Relaxed structures from a DFT study of Bi on Si's site at the perfect 60° dislocation in Si (Fd-3m)

They can include metastable forms and reference structures, such as a clean host or a free molecule. Learned potentials proposed many of the starting structures, and made any amorphous part.

The defect in the dipole's cell (BiSi575, charge +1), relaxed in r2SCAN:
576
Lattice="18.2425 -18.9558 -1.0481 21.6862 18.9558 0.6063 0 0 15.3992" pbc="T T T"
Si 23.791 -0.438 -0.177
Si 25.942 0.372 -0.181
Si 17.625 -2.764 -0.06
Si 19.826 -16.2 0.007
Si 22.111 -15.402 0.02
Si 15.475 -3.599 0.007
Si 22.091 -3.577 -0.032
Si 24.299 -2.769 -0.01
Si 15.491 -15.434 0.063
Si 15.638 -13.083 0.132
Si 22.274 -13.034 0.07
Si 17.843 -12.252 0.086
Si 24.548 -12.272 0.111
Si 17.888 -9.894 0.105
Si 24.593 -9.878 0.109
Si 20.099 -9.092 0.081
Si 13.5 -6.832 0.144
Si 20.042 -6.73 0.051
Si 26.841 -6.654 0.123
Si 15.642 -5.951 0.087
Si 22.253 -5.939 0.05
Si 29.095 -3.312 0.143
Si 11.3 -3.177 0.142
Si 13.543 -9.151 0.174
Si 26.85 -9.079 0.168
Si 29.095 -5.765 0.187
Si 11.343 -9.878 0.341
Si 10.892 -0.929 0.331
Si 31.542 -2.643 0.351
Si 32.252 -0.341 0.449
Si 9.13 -6.136 0.482
Si 38.798 -0.427 0.509
Si 34.521 0.393 0.514
Si 6.914 -6.773 0.603
Si 9.144 -3.851 0.587
Si 34.96 2.729 0.726
Si 4.99 -2.743 0.754
Si 30.839 3.842 0.906
Si 33.027 6.77 0.877
Si 5.436 -0.409 0.967
Si 7.711 0.311 1.038
Si 1.148 0.413 0.971
Si 30.81 6.129 1.008
Si 8.401 2.62 1.132
Si 28.599 9.877 1.141
Si 29.069 0.859 1.162
Si 10.841 3.289 1.342
Si 10.841 5.742 1.296
Si 13.086 9.059 1.315
Si 26.386 9.179 1.321
Si 24.298 13.075 1.347
Si 17.672 5.91 1.433
Si 24.287 5.937 1.386
Si 13.093 6.633 1.36
Si 19.883 6.709 1.432
Si 26.413 6.864 1.372
Si 19.834 9.072 1.4
Si 15.342 9.86 1.374
Si 22.044 9.88 1.376
Si 22.095 12.239 1.393
Si 15.39 12.254 1.371
Si 17.664 13.018 1.411
Si 24.457 15.425 1.415
Si 15.616 2.723 1.496
Si 28.756 3.087 1.508
Si 17.823 3.545 1.517
Si 24.412 3.579 1.51
Si 17.833 15.386 1.46
Si 20.118 16.187 1.473
Si 22.269 2.738 1.56
Si 13.973 -0.459 1.675
Si 20.529 -0.421 1.731
Si 16.112 0.386 1.664
Si 22.706 0.397 1.743
Si 27.182 -0.317 1.771
Si 18.762 -15.399 1.943
Si 18.751 -3.573 1.882
Si 25.536 -3.512 1.948
Si 14.376 -2.809 1.926
Si 20.935 -2.768 1.872
Si 16.527 -16.239 1.967
Si 18.93 -13.039 2
Si 21.169 -12.239 1.996
Si 21.218 -9.873 2.006
Si 16.797 -9.099 2.036
Si 23.456 -9.086 2.024
Si 16.736 -6.746 2.012
Si 23.416 -6.707 1.987
Si 18.92 -5.932 1.968
Si 25.651 -5.894 2.025
Si 12.363 -3.907 2.046
Si 27.781 -2.629 2.005
Si 14.579 -12.262 2.065
Si 14.613 -9.926 2.095
Si 27.974 -9.924 2.112
Si 30.229 -6.623 2.137
Si 12.437 -6.189 2.122
Si 32.519 -5.886 2.244
Si 10.239 -9.16 2.304
Si 32.642 -3.5 2.284
Si 34.989 -2.765 2.346
Si 31.197 0.692 2.272
Si 10.231 -6.859 2.366
Si 35.51 -0.436 2.437
Si 8.125 -2.947 2.547
Si 37.777 0.379 2.454
Si 5.864 -5.956 2.552
Si 5.938 -3.63 2.648
Si 33.982 3.611 2.674
Si 10.846 -0.898 2.776
Si 31.784 2.921 2.772
Si 34.059 5.943 2.773
Si 2.192 -0.396 2.896
Si 4.48 0.407 2.935
Si 8.569 -0.667 2.959
Si 4.956 2.743 2.993
Si 29.721 6.836 2.98
Si 29.699 9.139 3.036
Si 7.301 3.465 3.059
Si 7.42 5.856 3.093
Si 27.557 6.058 3.245
Si 9.708 6.597 3.198
Si 11.962 9.899 3.221
Si 25.296 9.961 3.239
Si 12.147 2.623 3.323
Si 14.284 5.875 3.306
Si 16.518 6.69 3.346
Si 23.188 6.727 3.32
Si 16.48 9.07 3.308
Si 23.133 9.084 3.293
Si 18.719 9.858 3.325
Si 18.773 12.226 3.333
Si 25.339 12.282 3.263
Si 21.012 13.029 3.33
Si 25.551 2.782 3.426
Si 14.392 3.493 3.385
Si 27.628 3.73 3.423
Si 21.002 5.916 3.363
Si 21.19 15.389 3.387
Si 23.433 16.223 3.37
Si 12.689 0.305 3.503
Si 18.975 2.743 3.468
Si 21.151 3.557 3.462
Si 17.217 -0.428 3.632
Si 19.379 0.397 3.627
Si 23.922 -0.399 3.688
Si 26.091 0.476 3.695
Si 22.105 -3.56 3.818
Si 17.632 -2.77 3.797
Si 24.321 -2.747 3.842
Si 19.828 -16.196 3.856
Si 15.48 -15.432 3.902
Si 22.109 -15.394 3.869
Si 22.273 -13.029 3.919
Si 17.843 -12.251 3.934
Si 20.102 -9.087 3.93
Si 20.048 -6.722 3.898
Si 15.64 -5.958 3.942
Si 22.262 -5.926 3.899
Si 15.486 -3.604 3.852
Si 11.221 -2.998 3.855
Si 15.634 -13.078 3.97
Si 24.546 -12.268 3.959
Si 17.89 -9.891 3.954
Si 24.592 -9.876 3.957
Si 26.848 -9.079 4.017
Si 13.512 -6.873 4.049
Si 26.838 -6.655 3.973
Si 29.089 -5.768 4.033
Si 29.081 -3.319 3.987
Si 13.545 -9.183 4.052
Si 11.339 -9.904 4.196
Si 31.507 -2.648 4.19
Si 32.075 -0.315 4.217
Si 9.137 -6.094 4.318
Si 34.416 0.406 4.326
Si 6.923 -6.751 4.444
Si 9.136 -3.796 4.41
Si 38.811 -0.433 4.365
Si 5.015 -2.744 4.621
Si 34.941 2.73 4.566
Si 33.019 6.743 4.735
Si 1.137 0.421 4.815
Si 30.807 3.781 4.767
Si 5.537 -0.42 4.858
Si 30.807 6.08 4.861
Si 7.881 0.291 4.976
Si 8.433 2.626 4.993
Si 28.599 9.897 4.983
Si 26.42 6.866 5.131
Si 26.393 9.177 5.126
Si 10.855 3.297 5.2
Si 10.847 5.747 5.151
Si 24.296 5.942 5.239
Si 13.096 6.635 5.211
Si 13.088 9.059 5.166
Si 15.343 9.858 5.225
Si 22.045 9.878 5.227
Si 15.393 12.249 5.224
Si 22.096 12.239 5.246
Si 24.303 13.074 5.214
Si 15.604 2.723 5.345
Si 28.726 2.98 5.346
Si 24.441 3.586 5.335
Si 17.671 5.907 5.285
Si 19.884 6.706 5.285
Si 19.833 9.071 5.252
Si 17.666 13.013 5.262
Si 17.836 15.378 5.311
Si 24.471 15.427 5.282
Si 20.118 16.183 5.322
Si 22.295 2.749 5.388
Si 17.816 3.539 5.371
Si 13.841 -0.504 5.497
Si 16.007 0.375 5.499
Si 20.548 -0.418 5.56
Si 22.711 0.406 5.555
Si 18.758 -3.574 5.735
Si 20.941 -2.765 5.721
Si 27.249 -0.326 5.688
Si 16.522 -16.235 5.808
Si 18.761 -15.401 5.792
Si 21.167 -12.241 5.847
Si 23.415 -6.708 5.838
Si 18.929 -5.932 5.819
Si 12.291 -3.738 5.809
Si 25.539 -3.513 5.8
Si 14.377 -2.812 5.764
Si 18.927 -13.041 5.85
Si 14.599 -12.275 5.921
Si 21.217 -9.873 5.857
Si 16.802 -9.096 5.886
Si 23.456 -9.087 5.874
Si 16.746 -6.742 5.862
Si 12.387 -6.063 5.937
Si 25.65 -5.895 5.877
Si 27.786 -2.646 5.863
Si 14.631 -9.949 5.954
Si 27.974 -9.919 5.962
Si 30.229 -6.616 5.986
Si 10.242 -9.143 6.143
Si 32.518 -5.875 6.09
Si 32.641 -3.485 6.124
Si 10.222 -6.84 6.204
Si 34.988 -2.76 6.188
Si 35.471 -0.424 6.247
Si 31.376 0.654 6.225
Si 37.758 0.384 6.284
Si 5.881 -5.954 6.405
Si 8.186 -2.949 6.419
Si 29.096 0.874 6.412
Si 5.982 -3.624 6.511
Si 34.009 3.623 6.531
Si 31.823 2.936 6.63
Si 34.079 5.949 6.627
Si 2.171 -0.388 6.727
Si 4.44 0.42 6.745
Si 4.954 2.75 6.835
Si 29.709 6.852 6.81
Si 8.77 -0.725 6.916
Si 7.3 3.48 6.9
Si 7.419 5.866 6.938
Si 29.703 9.152 6.873
Si 9.708 6.604 7.047
Si 27.566 3.901 7.129
Si 27.503 6.183 7.056
Si 23.141 9.085 7.144
Si 11.962 9.904 7.071
Si 25.324 9.915 7.084
Si 25.361 12.253 7.113
Si 12.147 2.592 7.181
Si 14.385 3.482 7.238
Si 14.28 5.868 7.158
Si 21.013 5.914 7.214
Si 16.514 6.686 7.196
Si 23.196 6.731 7.169
Si 16.478 9.065 7.159
Si 18.715 9.856 7.175
Si 18.769 12.223 7.185
Si 21.007 13.025 7.179
Si 21.182 15.386 7.236
Si 23.415 16.233 7.211
Si 18.991 2.745 7.313
Si 25.56 2.791 7.258
Si 21.175 3.553 7.302
Si 17.218 -0.421 7.447
Si 12.752 0.278 7.425
Si 23.821 -0.405 7.522
Si 19.394 0.398 7.455
Si 25.96 0.441 7.513
Si 17.625 -2.763 7.639
Si 19.827 -16.199 7.708
Si 22.111 -15.401 7.721
Si 22.259 -5.928 7.75
Si 15.476 -3.598 7.706
Si 22.104 -3.563 7.668
Si 24.312 -2.742 7.688
Si 15.499 -15.433 7.758
Si 15.641 -13.081 7.831
Si 22.275 -13.033 7.77
Si 24.548 -12.271 7.811
Si 17.846 -12.249 7.786
Si 17.891 -9.89 7.805
Si 24.594 -9.877 7.809
Si 20.102 -9.086 7.781
Si 13.5 -6.832 7.843
Si 20.048 -6.724 7.75
Si 26.842 -6.651 7.823
Si 15.641 -5.95 7.786
Si 29.096 -3.308 7.842
Si 11.299 -3.179 7.841
Si 13.543 -9.149 7.872
Si 26.85 -9.077 7.868
Si 29.095 -5.762 7.887
Si 11.344 -9.878 8.038
Si 31.539 -2.637 8.049
Si 10.892 -0.931 8.03
Si 32.237 -0.33 8.142
Si 9.128 -6.14 8.179
Si 38.8 -0.426 8.209
Si 34.512 0.395 8.212
Si 6.913 -6.779 8.3
Si 9.143 -3.855 8.285
Si 34.971 2.729 8.414
Si 4.99 -2.742 8.452
Si 30.803 3.847 8.586
Si 33.032 6.773 8.574
Si 5.436 -0.408 8.666
Si 7.711 0.312 8.737
Si 1.148 0.415 8.671
Si 30.817 6.131 8.69
Si 8.401 2.62 8.832
Si 28.597 9.872 8.835
Si 29.051 0.912 8.856
Si 28.647 3.163 9.009
Si 10.84 3.289 9.042
Si 10.84 5.742 8.996
Si 26.434 6.823 9.033
Si 13.086 9.059 9.015
Si 26.397 9.143 9.004
Si 24.296 13.081 9.039
Si 17.674 5.91 9.132
Si 24.294 5.936 9.094
Si 13.093 6.633 9.059
Si 19.885 6.71 9.129
Si 19.833 9.072 9.098
Si 15.342 9.859 9.073
Si 22.044 9.877 9.073
Si 22.095 12.238 9.092
Si 15.39 12.254 9.071
Si 17.664 13.018 9.111
Si 24.455 15.429 9.112
Si 15.614 2.723 9.193
Si 22.303 2.744 9.242
Si 17.82 3.545 9.211
Si 24.451 3.583 9.175
Si 17.832 15.386 9.16
Si 20.118 16.187 9.173
Si 13.973 -0.459 9.373
Si 20.534 -0.417 9.428
Si 16.111 0.387 9.362
Si 22.711 0.402 9.436
Si 27.188 -0.297 9.458
Si 18.761 -15.398 9.644
Si 18.754 -3.57 9.58
Si 25.542 -3.501 9.645
Si 14.375 -2.808 9.625
Si 20.938 -2.764 9.57
Si 16.526 -16.238 9.667
Si 18.93 -13.038 9.701
Si 21.169 -12.238 9.696
Si 21.219 -9.871 9.706
Si 16.799 -9.097 9.735
Si 23.457 -9.082 9.723
Si 16.738 -6.744 9.711
Si 23.419 -6.703 9.686
Si 18.922 -5.93 9.667
Si 25.653 -5.886 9.724
Si 12.363 -3.907 9.745
Si 27.785 -2.613 9.702
Si 14.583 -12.259 9.764
Si 14.615 -9.923 9.792
Si 27.974 -9.924 9.811
Si 30.229 -6.622 9.836
Si 12.436 -6.189 9.82
Si 32.519 -5.884 9.943
Si 10.24 -9.159 10.001
Si 32.641 -3.498 9.98
Si 34.988 -2.764 10.045
Si 31.18 0.712 9.962
Si 10.231 -6.859 10.064
Si 35.507 -0.434 10.133
Si 5.864 -5.956 10.247
Si 8.126 -2.948 10.245
Si 37.776 0.38 10.152
Si 5.939 -3.631 10.345
Si 31.799 2.933 10.427
Si 33.993 3.617 10.353
Si 10.846 -0.897 10.474
Si 34.064 5.947 10.469
Si 2.192 -0.396 10.596
Si 4.48 0.407 10.635
Si 8.569 -0.667 10.658
Si 4.956 2.743 10.693
Si 29.722 6.836 10.661
Si 29.7 9.139 10.731
Si 7.301 3.465 10.759
Si 7.42 5.856 10.793
Si 27.56 6.056 10.936
Si 9.708 6.597 10.898
Si 11.962 9.9 10.921
Si 25.294 9.965 10.905
Si 25.339 12.285 10.949
Si 12.147 2.623 11.022
Si 27.632 3.724 11.018
Si 14.284 5.876 11.005
Si 16.518 6.69 11.044
Si 23.187 6.726 11.017
Si 16.481 9.07 11.008
Si 23.134 9.084 10.993
Si 18.719 9.858 11.024
Si 18.773 12.226 11.033
Si 21.013 13.029 11.028
Si 25.551 2.784 11.117
Si 14.393 3.493 11.084
Si 21.15 3.558 11.135
Si 21.001 5.917 11.062
Si 21.19 15.389 11.086
Si 23.433 16.223 11.068
Si 12.69 0.306 11.202
Si 18.974 2.743 11.156
Si 17.216 -0.427 11.33
Si 19.379 0.398 11.322
Si 23.919 -0.398 11.384
Si 26.087 0.477 11.383
Si 22.105 -3.559 11.515
Si 17.632 -2.769 11.495
Si 24.32 -2.746 11.539
Si 19.826 -16.196 11.558
Si 15.473 -15.432 11.6
Si 22.107 -15.394 11.569
Si 22.273 -13.029 11.619
Si 17.842 -12.252 11.634
Si 20.101 -9.087 11.629
Si 20.048 -6.722 11.597
Si 15.641 -5.958 11.64
Si 22.261 -5.926 11.597
Si 15.486 -3.603 11.551
Si 11.222 -2.997 11.555
Si 15.632 -13.078 11.67
Si 24.546 -12.268 11.658
Si 17.889 -9.892 11.653
Si 24.592 -9.876 11.656
Si 26.848 -9.079 11.716
Si 13.513 -6.872 11.747
Si 26.838 -6.654 11.671
Si 29.089 -5.767 11.732
Si 29.08 -3.316 11.681
Si 13.547 -9.183 11.75
Si 11.341 -9.902 11.892
Si 31.506 -2.644 11.887
Si 32.071 -0.31 11.899
Si 9.139 -6.091 12.016
Si 34.413 0.408 12.02
Si 6.924 -6.747 12.141
Si 9.136 -3.793 12.109
Si 38.811 -0.432 12.063
Si 5.015 -2.745 12.319
Si 34.931 2.732 12.258
Si 30.874 3.781 12.434
Si 33.02 6.742 12.434
Si 1.137 0.419 12.515
Si 30.803 6.083 12.544
Si 5.537 -0.421 12.557
Si 7.881 0.29 12.675
Si 8.434 2.626 12.693
Si 28.601 9.9 12.677
Si 28.835 2.827 12.81
Si 26.393 6.911 12.782
Si 26.379 9.216 12.804
Si 10.856 3.297 12.9
Si 10.847 5.747 12.85
Si 24.289 5.941 12.946
Si 13.097 6.635 12.911
Si 13.088 9.059 12.865
Si 15.343 9.858 12.925
Si 22.045 9.88 12.924
Si 22.096 12.241 12.945
Si 15.393 12.25 12.922
Si 24.304 13.072 12.907
Si 15.607 2.724 13.043
Si 24.399 3.576 13.005
Si 17.669 5.907 12.984
Si 19.881 6.707 12.983
Si 19.834 9.072 12.951
Si 17.666 13.013 12.961
Si 17.836 15.379 13.01
Si 24.472 15.425 12.979
Si 20.118 16.183 13.021
Si 22.258 2.744 13.072
Si 17.82 3.54 13.065
Si 13.843 -0.501 13.197
Si 16.008 0.377 13.198
Si 22.703 0.402 13.249
Si 20.54 -0.422 13.258
Si 18.755 -3.576 13.433
Si 20.938 -2.769 13.419
Si 27.236 -0.34 13.377
Si 16.513 -16.235 13.509
Si 18.755 -15.402 13.492
Si 21.166 -12.243 13.547
Si 23.412 -6.711 13.537
Si 18.927 -5.934 13.518
Si 12.295 -3.731 13.508
Si 25.532 -3.52 13.498
Si 14.381 -2.807 13.463
Si 18.926 -13.042 13.55
Si 14.595 -12.278 13.621
Si 21.215 -9.875 13.556
Si 16.8 -9.098 13.586
Si 23.454 -9.09 13.573
Si 16.744 -6.744 13.562
Si 12.396 -6.053 13.636
Si 25.648 -5.901 13.576
Si 27.782 -2.657 13.562
Si 14.629 -9.952 13.653
Si 27.974 -9.919 13.661
Si 30.229 -6.616 13.684
Si 10.263 -9.12 13.842
Si 32.518 -5.874 13.788
Si 32.642 -3.483 13.82
Si 10.23 -6.822 13.905
Si 34.988 -2.759 13.887
Si 35.47 -0.423 13.942
Si 31.393 0.632 13.926
Si 37.757 0.383 13.982
Si 5.882 -5.954 14.105
Si 8.187 -2.948 14.119
Si 29.112 0.827 14.098
Si 5.983 -3.624 14.21
Si 34.007 3.618 14.234
Si 31.819 2.921 14.33
Si 34.073 5.945 14.328
Si 2.171 -0.392 14.426
Si 4.44 0.419 14.445
Si 4.954 2.749 14.534
Si 29.76 6.897 14.508
Si 8.77 -0.724 14.615
Si 7.301 3.48 14.6
Si 7.419 5.866 14.638
Si 29.725 9.193 14.572
Si 27.504 6.482 14.747
Si 9.708 6.604 14.746
Bi 27.555 3.933 14.797
Si 23.138 9.091 14.843
Si 11.962 9.904 14.77
Si 25.319 9.924 14.782
Si 25.36 12.259 14.812
Si 12.15 2.592 14.881
Si 14.389 3.483 14.938
Si 14.28 5.868 14.858
Si 21.005 5.913 14.913
Si 16.514 6.686 14.895
Si 23.187 6.737 14.868
Si 16.478 9.065 14.858
Si 18.716 9.856 14.875
Si 18.77 12.224 14.884
Si 21.008 13.026 14.879
Si 21.182 15.386 14.935
Si 23.417 16.228 14.911
Si 18.985 2.744 15.013
Si 25.333 2.659 14.967
Si 21.167 3.553 15.002
Si 17.216 -0.422 15.147
Si 12.753 0.279 15.126
Si 19.392 0.397 15.155
